DFT results

crystal	symmetry	case	theory	remark	result
cubic zinc monosulfide	-	-1.2% biaxial strain in the (001) plane	Stillinger-Weber (force field)	-	energy difference ΔE with respect to the unstrained lattice 1.702 meV per atom; mean in-plane stress (negative in compression) -1.217 GPa
B1 calcium monoselenide	-	+2.4% uniaxial strain along [111]	PET-MAD-S 1.6 (machine-learned potential)	-	energy difference ΔE with respect to the unstrained lattice 3.419 meV per atom; uniaxial stress σ (positive in tension) 1.764 GPa
InAlP2	P-4m2	+2% uniaxial strain along [001]	GGA-PBEsol	-	energy difference ΔE with respect to the unstrained lattice 1.839 meV per atom; uniaxial stress σ (positive in tension) 1.391 GPa
Ge5Si	P3m1	+2.25% biaxial strain in the (11-20) plane	MACE-MPA-0 (machine-learned potential)	-	energy difference ΔE with respect to the unstrained lattice 10.78 meV per atom; mean in-plane stress (negative in compression) 3.230 GPa
Cr2WMoN4	Cm	+2.4% biaxial strain in the (100) plane, other dimensions held	PET-OMat-S (machine-learned potential)	-	energy difference ΔE with respect to the unstrained lattice 19.59 meV per atom; mean in-plane stress (negative in compression) 13.07 GPa
Bi2S3	R-3m	+1.5% biaxial strain in the (0001) plane	r2SCAN+D4	-	energy difference ΔE with respect to the unstrained lattice 3.609 meV per atom; mean in-plane stress (negative in compression) 1.499 GPa
ordered CaW0.5Mo0.5O4	C2	-0.5% biaxial strain in the (010) plane	GGA-PBE	-	energy difference ΔE with respect to the unstrained lattice 0.315 meV per atom; mean in-plane stress (negative in compression) -0.616 GPa
ordered In0.4Ga0.4Al0.2As	Cm	+1.5% uniaxial strain along [001]	GFN1-xTB (tight binding)	doubtful: the reference from which the result counts may be unsound	energy difference ΔE with respect to the unstrained lattice -4.828 meV per atom
ordered InBr0.5I0.5	Cm	+2% biaxial strain in the (001) plane, other dimensions held	LDA	-	energy difference ΔE with respect to the unstrained lattice 4.090 meV per atom; mean in-plane stress (negative in compression) 1.037 GPa
Ge2BiSb3Te8	Pm	+4.5% shear strain between [100] and [010]	MACE-MPA-0 (machine-learned potential)	-	energy difference ΔE with respect to the unstrained lattice 2.739 meV per atom; shear stress component 0.622 GPa
TiMn2	P63/mmc	+3% uniaxial strain along [1-100]	PET-OMAD-S (machine-learned potential)	-	energy difference ΔE with respect to the unstrained lattice 4.778 meV per atom; uniaxial stress σ (positive in tension) 4.226 GPa
yttrium sesquioxide	P-421c	+2.4% biaxial strain in the (110) plane	r²SCAN	-	energy difference ΔE with respect to the unstrained lattice 7.461 meV per atom; mean in-plane stress (negative in compression) 2.988 GPa
HfSnTe4	I-4	-1.2% biaxial strain in the (001) plane	CHGNet 0.3.0 (machine-learned potential)	-	energy difference ΔE with respect to the unstrained lattice 0.533 meV per atom; mean in-plane stress (negative in compression) -0.175 GPa
TiMoN2	P-3m1	+1% uniaxial strain along [1-100]	MACE-MPA-0 (machine-learned potential)	-	energy difference ΔE with respect to the unstrained lattice 1.350 meV per atom; uniaxial stress σ (positive in tension) 4.315 GPa
ordered CdSe0.5S0.5	P-4m2	+0.75% biaxial strain in the (001) plane	Stillinger-Weber (force field)	-	energy difference ΔE with respect to the unstrained lattice 0.959 meV per atom; mean in-plane stress (negative in compression) 0.772 GPa
ordered HgS0.5Te0.5	P-4m2	+0.5% biaxial strain in the (001) plane	Stillinger-Weber (force field)	-	energy difference ΔE with respect to the unstrained lattice 0.224 meV per atom; mean in-plane stress (negative in compression) 0.245 GPa
RbMg4ScAs4	P2/m	+3% biaxial strain in the (001) plane, other dimensions held	PET-OMat-S (machine-learned potential)	-	energy difference ΔE with respect to the unstrained lattice 14.29 meV per atom; mean in-plane stress (negative in compression) 2.940 GPa
CsSnCl2Br perovskite	P4/mmm	+3% biaxial strain in the (001) plane, other dimensions held	SCAN	doubtful	energy difference ΔE with respect to the unstrained lattice 11.81 meV per atom
sphalerite-type cadmium(II) telluride	-	+2.4% uniaxial strain along [001]	rSCAN	-	energy difference ΔE with respect to the unstrained lattice 1.473 meV per atom; uniaxial stress σ (positive in tension) 0.615 GPa
ilmenite cadmium metastannate	-	-1.5% uniaxial strain along [0001]	PET-OMat-S (machine-learned potential)	-	energy difference ΔE with respect to the unstrained lattice 1.092 meV per atom; uniaxial stress σ (positive in tension) -1.719 GPa
cesium thallium trichloride	Fm-3m	+2% uniaxial strain along [110], other dimensions held	PET-OMAD-S (machine-learned potential)	-	energy difference ΔE with respect to the unstrained lattice 1.099 meV per atom; uniaxial stress σ (positive in tension) 0.491 GPa
LiCd5O3F5	R3m	+1% biaxial strain in the (0001) plane, other dimensions held	SevenNet-l3i5+D3(BJ) (machine-learned potential)	-	energy difference ΔE with respect to the unstrained lattice 1.535 meV per atom; mean in-plane stress (negative in compression) 1.567 GPa
Mn5Pt2Pd3	P2/m	+3.6% biaxial strain in the (010) plane, other dimensions held	SevenNet-0 (machine-learned potential)	-	energy difference ΔE with respect to the unstrained lattice 39.19 meV per atom; mean in-plane stress (negative in compression) 10.91 GPa
Cd5S4Te	R3m	-1.5% uniaxial strain along [0001]	Stillinger-Weber (force field)	-	energy difference ΔE with respect to the unstrained lattice 1.814 meV per atom; uniaxial stress σ (positive in tension) -1.457 GPa